{"compound": "NbFe4Al", "space_group": "F-43m, cubic", "method": "r2SCAN", "principal EFG component Vzz at the Nb site [×10²¹ V/m²]": 0.00, "principal EFG component Vzz at the Fe site [×10²¹ V/m²]": -8.15, "asymmetry parameter η of the Fe EFG tensor": 0.00, "principal EFG component Vzz at the Al site [×10²¹ V/m²]": 0.00}
{"compound": "La10Ga3Sb3", "space_group": "P-62m, hexagonal", "method": "r2SCAN", "principal EFG component Vzz at the Ga site [×10²¹ V/m²]": 2.93, "asymmetry parameter η of the Ga EFG tensor": 0.74, "size of the Ga NMR quadrupolar coupling CQ [MHz]": 12.1, "position of the highest-frequency peak in the gallium NQR spectrum [MHz]": 6.59, "principal EFG component Vzz at the Sb site [×10²¹ V/m²]": 7.59, "asymmetry parameter η of the Sb EFG tensor": 0.31}
{"compound": "AgZnScCl6", "space_group": "P-31c, trigonal", "method": "r2SCAN", "principal EFG component Vzz at the Ag site [×10²¹ V/m²]": -1.01, "asymmetry parameter η of the Ag EFG tensor": 0.00, "principal EFG component Vzz at the Zn site [×10²¹ V/m²]": 0.018, "asymmetry parameter η of the Zn EFG tensor": 0.00, "size of the Zn NMR quadrupolar coupling CQ [MHz]": 0.053, "position of the highest-frequency peak in the zinc NQR spectrum [MHz]": 0.016}
{"compound": "Ni2VGa", "space_group": "P4/mmm, tetragonal", "method": "r2SCAN", "principal EFG component Vzz at the Ni site [×10²¹ V/m²]": -2.20, "asymmetry parameter η of the Ni EFG tensor": 0.00, "size of the Ni NMR quadrupolar coupling CQ [MHz]": 8.62, "position of the highest-frequency peak in the nickel NQR spectrum [MHz]": 4.31, "principal EFG component Vzz at the V site [×10²¹ V/m²]": 0.51, "asymmetry parameter η of the V EFG tensor": 0.00}
{"compound": "Sc2In3", "space_group": "Fdd2, orthorhombic", "method": "r2SCAN", "principal EFG component Vzz at the Sc site [×10²¹ V/m²]": -0.67, "asymmetry parameter η of the Sc EFG tensor": 0.20, "size of the Sc NMR quadrupolar coupling CQ [MHz]": 3.59, "position of the highest-frequency peak in the scandium NQR spectrum [MHz]": 0.766}
{"compound": "Ni6Zn2Al", "space_group": "P-62m, hexagonal", "method": "r2SCAN", "principal EFG component Vzz at the Zn site [×10²¹ V/m²]": 4.94, "asymmetry parameter η of the Zn EFG tensor": 0.00, "size of the Zn NMR quadrupolar coupling CQ [MHz]": 14.6, "position of the highest-frequency peak in the zinc NQR spectrum [MHz]": 4.37, "principal EFG component Vzz at the Al site [×10²¹ V/m²]": 1.27, "asymmetry parameter η of the Al EFG tensor": 0.00}
{"compound": "Na2AgPuI6", "space_group": "R3", "method": "r2SCAN+U", "principal EFG component Vzz at the Ag site [×10²¹ V/m²]": -0.39, "asymmetry parameter η of the Ag EFG tensor": 0.74}
{"compound": "AgAu6Ga", "space_group": "Amm2, orthorhombic", "method": "r2SCAN", "principal EFG component Vzz at the Ag site [×10²¹ V/m²]": 3.65, "asymmetry parameter η of the Ag EFG tensor": 0.13, "principal EFG component Vzz at the Ga site [×10²¹ V/m²]": 0.27, "asymmetry parameter η of the Ga EFG tensor": 0.13, "size of the Ga NMR quadrupolar coupling CQ [MHz]": 1.10, "position of the highest-frequency peak in the gallium NQR spectrum [MHz]": 0.551}
{"compound": "K3Sb(NO3)3F3", "space_group": "Cmc2_1, orthorhombic", "method": "r2SCAN", "principal EFG component Vzz at the Sb site [×10²¹ V/m²]": -36.8, "asymmetry parameter η of the Sb EFG tensor": 0.03, "size of the Sb NMR quadrupolar coupling CQ [MHz]": 483, "position of the highest-frequency peak in the antimony NQR spectrum [MHz]": 145}
{"compound": "Mg3PdGa3Si2", "space_group": "P-62m, hexagonal", "method": "r2SCAN", "principal EFG component Vzz at the Mg site [×10²¹ V/m²]": -0.45, "asymmetry parameter η of the Mg EFG tensor": 0.31, "size of the Mg NMR quadrupolar coupling CQ [MHz]": 2.17, "position of the highest-frequency peak in the magnesium NQR spectrum [MHz]": 0.640, "principal EFG component Vzz at the Pd site [×10²¹ V/m²]": 4.98, "asymmetry parameter η of the Pd EFG tensor": 0.00}
{"compound": "Zr2Co2Sn", "space_group": "Cmmm, orthorhombic", "method": "r2SCAN", "principal EFG component Vzz at the Zr site [×10²¹ V/m²]": -4.68, "asymmetry parameter η of the Zr EFG tensor": 0.05, "size of the Zr NMR quadrupolar coupling CQ [MHz]": 19.9, "position of the highest-frequency peak in the zirconium NQR spectrum [MHz]": 5.97, "principal EFG component Vzz at the Co site [×10²¹ V/m²]": 4.32, "asymmetry parameter η of the Co EFG tensor": 0.91}
{"compound": "C2H9ClFeN3O3S", "space_group": "P-1, triclinic", "method": "r2SCAN+rVV10", "principal EFG component Vzz at the Cl site [×10²¹ V/m²]": 2.29, "asymmetry parameter η of the Cl EFG tensor": 0.63, "size of the Cl NMR quadrupolar coupling CQ [MHz]": 4.53, "position of the highest-frequency peak in the chlorine NQR spectrum [MHz]": 2.41}
{"compound": "Ca2LaInO", "space_group": "P4/mmm, tetragonal", "method": "r2SCAN", "principal EFG component Vzz at the O site [×10²¹ V/m²]": -1.34, "asymmetry parameter η of the O EFG tensor": 0.00, "size of the O NMR quadrupolar coupling CQ [MHz]": 0.831, "position of the highest-frequency peak in the oxygen NQR spectrum [MHz]": 0.249}
{"compound": "FeCr2O4", "space_group": "Cmcm", "method": "r2SCAN+U", "principal EFG component Vzz at the Fe site [×10²¹ V/m²]": 26.3, "asymmetry parameter η of the Fe EFG tensor": 0.33, "principal EFG component Vzz at the Cr site [×10²¹ V/m²]": -3.60, "asymmetry parameter η of the Cr EFG tensor": 0.36, "size of the Cr NMR quadrupolar coupling CQ [MHz]": 13.1, "position of the highest-frequency peak in the chromium NQR spectrum [MHz]": 6.67}
{"compound": "SrMgGa3", "space_group": "Cmcm, orthorhombic", "method": "r2SCAN", "principal EFG component Vzz at the Sr site [×10²¹ V/m²]": 0.57, "asymmetry parameter η of the Sr EFG tensor": 0.89, "size of the Sr NMR quadrupolar coupling CQ [MHz]": 4.18, "position of the highest-frequency peak in the strontium NQR spectrum [MHz]": 0.649, "principal EFG component Vzz at the Mg site [×10²¹ V/m²]": -1.48, "asymmetry parameter η of the Mg EFG tensor": 0.59}
{"compound": "KCu2VBr8", "space_group": "P-1, triclinic", "method": "r2SCAN+rVV10", "principal EFG component Vzz at the K site [×10²¹ V/m²]": -1.34, "asymmetry parameter η of the K EFG tensor": 0.15, "size of the K NMR quadrupolar coupling CQ [MHz]": 1.96, "position of the highest-frequency peak in the potassium NQR spectrum [MHz]": 0.983, "principal EFG component Vzz at the Cu site [×10²¹ V/m²]": -6.96, "asymmetry parameter η of the Cu EFG tensor": 0.44}
{"compound": "FeGa2Se4", "space_group": "I-4, tetragonal", "method": "r2SCAN", "principal EFG component Vzz at the Fe site [×10²¹ V/m²]": -14.4, "asymmetry parameter η of the Fe EFG tensor": 0.51, "principal EFG component Vzz at the Se site [×10²¹ V/m²]": -20.7, "asymmetry parameter η of the Se EFG tensor": 0.63}
{"compound": "Y13In2", "space_group": "P-1", "method": "r2SCAN", "principal EFG component Vzz at the In site [×10²¹ V/m²]": -4.50, "asymmetry parameter η of the In EFG tensor": 0.51, "size of the In NMR quadrupolar coupling CQ [MHz]": 83.9, "position of the highest-frequency peak in the indium NQR spectrum [MHz]": 13.7}
{"compound": "MgSn(SO4)3", "space_group": "R3c", "method": "r2SCAN", "principal EFG component Vzz at the Mg site [×10²¹ V/m²]": 0.17, "asymmetry parameter η of the Mg EFG tensor": 0.00, "size of the Mg NMR quadrupolar coupling CQ [MHz]": 0.820, "position of the highest-frequency peak in the magnesium NQR spectrum [MHz]": 0.246, "principal EFG component Vzz at the Sn site [×10²¹ V/m²]": 0.93, "asymmetry parameter η of the Sn EFG tensor": 0.00}
{"compound": "ordered Hf0.9375Zr0.0625", "space_group": "P-6m2, hexagonal", "method": "r2SCAN", "principal EFG component Vzz at the Zr site [×10²¹ V/m²]": 4.55, "asymmetry parameter η of the Zr EFG tensor": 0.00, "size of the Zr NMR quadrupolar coupling CQ [MHz]": 19.3, "position of the highest-frequency peak in the zirconium NQR spectrum [MHz]": 5.80}
{"compound": "La4NiGe2", "space_group": "P2_1/m, monoclinic", "method": "r2SCAN", "principal EFG component Vzz at the Ni site [×10²¹ V/m²]": 11.4, "asymmetry parameter η of the Ni EFG tensor": 0.37, "size of the Ni NMR quadrupolar coupling CQ [MHz]": 44.7, "position of the highest-frequency peak in the nickel NQR spectrum [MHz]": 22.8}
{"compound": "V4W4Mo", "space_group": "I4/mmm", "method": "r2SCAN", "principal EFG component Vzz at the Mo site [×10²¹ V/m²]": 1.57, "asymmetry parameter η of the Mo EFG tensor": 0.00, "size of the Mo NMR quadrupolar coupling CQ [MHz]": 0.837, "position of the highest-frequency peak in the molybdenum NQR spectrum [MHz]": 0.251}
{"compound": "Tl2CuBrCl3", "space_group": "Cmmm", "method": "r2SCAN+U+rVV10", "principal EFG component Vzz at the Tl site [×10²¹ V/m²]": 8.91, "asymmetry parameter η of the Tl EFG tensor": 0.20, "principal EFG component Vzz at the Cu site [×10²¹ V/m²]": -13.7, "asymmetry parameter η of the Cu EFG tensor": 0.81, "size of the Cu NMR quadrupolar coupling CQ [MHz]": 73.0, "position of the highest-frequency peak in the copper NQR spectrum [MHz]": 40.3}
{"compound": "Fr2KCu2Cl6", "space_group": "C2/m, monoclinic", "method": "r2SCAN+rVV10", "principal EFG component Vzz at the Cu site [×10²¹ V/m²]": -3.39, "asymmetry parameter η of the Cu EFG tensor": 0.33, "size of the Cu NMR quadrupolar coupling CQ [MHz]": 18.0, "position of the highest-frequency peak in the copper NQR spectrum [MHz]": 9.18}